Computed values

RbYS2 (R-3m) | r2SCAN | reaction energy for loss of sulfur as a solid: 4.11 eV per atom | mass of sulfur liberated in step 1 relative to initial sample mass: 13.4 %